r²SCAN run on barium tungstate (BaWO₄) (C2/c, #15), Cl_O defect, 1 in 16 finished: substitution energy = 3.16 eV
LDA run on Mg₄Se₃S (Pm3̄m, #221), Cl_S defect, 1 in 4 (remark: doubtful: it includes the strain energy of another functional's geometry) finished: substitution energy = 0.66 eV
MACE-MPA-0 (machine-learned potential) run on Ga₂SeS (P6̄m2, #187), Bi_S defect, 1 in 8 (remark: doubtful: it includes the strain energy of another functional's geometry) finished: substitution energy = 1.94 eV
PBEsol run on Na₃AsSe₃ (P2₁3, #198), S_Se defect, 1 in 12 finished: substitution energy = -0.19 eV
LDA run on Mo₂SSe₂Te (P3m1, #156), Sb_Te defect, under +1.6% of biaxial strain in the (0001) plane, 1 in 4 finished: substitution energy = 1.00 eV
PET-OMAD-S (machine-learned potential) run on silicon phosphide (SiP), Se_P defect (site 3 of 3) in a sheet, 1 in 18 finished: substitution energy = 0.26 eV
revPBE run on cubic Laves phase Be₂Cu, Ni_Cu defect, 1 in 8 finished: substitution energy = -0.67 eV
PBE run on Cd4S3Se (R-3m), Br substituting for S (site 2 of 2), 1 in 12 (remark: doubtful: it includes the strain energy of another functional's geometry) finished: substitution energy = -0.31 eV
MACE-MPA-0 (machine-learned potential) run on cubic boron phosphide, Ge_P defect, 1 in 27 finished: substitution energy = 1.65 eV
rev-vdW-DF2 run on CdHg₂ZnTe₄ (I4̄, #82), Bi_Cd defect, 1 in 4 (remark: doubtful: it includes the strain energy of another functional's geometry) finished: substitution energy = 1.67 eV
PBEsol run on TiPdSi₂ (Pmn2₁, #31), Ge_Si defect (next to 4 Pd, 4 Si and 3 Ti), 1 in 16 finished: substitution energy = 0.43 eV
PET-MAD-S 1.6 (machine-learned potential) run on MgCdHgS₃ (P3m1, #156), In_Hg defect, 1 in 4 finished: substitution energy = -0.93 eV